{"compound": "La3Pd", "space_group": "Cmcm", "method": "r2SCAN+SOC", "cell volume per atom [Å3/atom]": 31.5}
{"compound": "Co2 Fe3 Pd1", "space_group": "P4/mmm", "system": "(110) facet, d_slab = 7.7 Å", "method": "hybrid DFT (HSE06)", "WF [eV]": 4.64}
{"compound": "In1 Ir2 Sc1", "space_group": "P4/mmm", "system": "neutral In vacancy, pure-element reservoirs, 32-atom supercell", "method": "hybrid DFT (HSE06)", "remark": "doubtful: it includes the strain energy of another functional's geometry", "E_form [eV]": 3.91}
{"compound": "Ag1 Au2 In1 Sb2", "space_group": "P-4m2", "system": "Li atom occupying an Ag lattice site, 1 in every 4 substituted", "method": "PET-OMAD-S (machine-learned potential)", "ΔE_sub [eV]": -1.39}
{"compound": "TaCr2", "space_group": "Fd-3m", "system": "Pt substituting for Ta, 1 in 8", "method": "DFT (r2SCAN)", "electronic density of states near the Fermi level (within about 0.4 eV) [states/eV per atom]": 0.899}
{"compound": "Mo2 Ta1 Ti2", "space_group": "R-3m", "method": "MACE-MPA-0 (machine-learned potential)", "minimum optical phonon frequency ω_min at the Γ point (imaginary modes negative) [cm^-1]": 134.0}
{"compound": "Ir1 Pt1 Zr4", "space_group": "P4/mcc", "method": "hybrid DFT (HSE06)", "remark": "doubtful: it includes the strain energy of another functional's geometry", "ΔE_f [eV atom⁻¹]": -0.80}
{"compound": "Co1 Ir2 Pt1", "space_group": "R3m", "system": "(11-20) facet, d_slab = 5.4 Å", "method": "MACE-MPA-0 (machine-learned potential)", "specific surface energy [J/m2]": 2.48}